r2SCAN meta-GGA run on Ge1 Ir1 V1 (space group F-43m, #216) finished: calculated direct band gap = 1.355 eV
r²SCAN+SOC run on TiPt4Al (space group Cmmm) finished: cell volume per atom = 15 A^3/atom
B1WC run on Ba2 Bi1 In1 O6 (space group Fm-3m, #225) finished: calculated direct band gap = 1.046 eV
HSE06 hybrid DFT run on Mg1 O3 Sn1 (space group R32, #155) finished: calculated band gap Eg = 4.1 eV [measured: Mg1 O3 Sn1 (phase not stated): optical gap 3.38 eV (film, direct allowed, spray-deposited from 1:1 Mg:Sn solution, annealed at 500 C, Tauc plot)]
MS-B86bl run on TiTaMo2Ge2 (space group P4mm) finished: electronic DOS in a window of about ±0.2 eV centered on the Fermi energy = 0.722 states/eV per atom
SCAN run on Hf1 Se1 (space group P6₃/mmc, #194) finished: electronic DOS in a window of about ±0.2 eV centered on the Fermi energy = 0.270 states/eV per atom, average Fermi velocity = 5.327 10⁵ m/s
r²SCAN+rVV10 run on YMn2Si2 (space group Fmmm) finished: electronic DOS in a window of about ±0.4 eV centered on the Fermi energy = 0.530 states/eV per atom, spin polarization near EF = -26.07 %, largest on-site spin moment = 2.427 μB [measured: YMn2Si2 (phase not stated): ordered moment 1.8 μB (for Mn, 80 K, approximate, common to the compound series, neutron diffraction)]
DFT (PBEsol) run on F6 K2 Na1 Rh1 (space group Fm-3m, #225) finished: incompressibility = 48 GPa
HSE03 run on Au1 Pd3 W2 (space group Pmm2, #25), +2.4% uniaxial strain along [001] finished: lowest Γ-point phonon frequency excluding acoustic modes (imaginary reported as negative) = 73.02 cm-1
PET-MAD-S 1.6 (machine-learned potential) run on SnSi7 (space group R3m), -2% biaxial strain in the (0001) plane finished: elastic strain energy = 9.818 meV per atom, direction-averaged in-plane stress σip (positive for tension) = -3.717 GPa
PET-OMat-S (machine-learned potential) run on MoPtNi2 (space group I4/mmm) finished: heat of formation = -0.1 eV/atom
DFT (PBEsol) run on Ag1 Au1 Sn1 (space group R-3m, #166) finished: cell volume per atom = 21 A^3/atom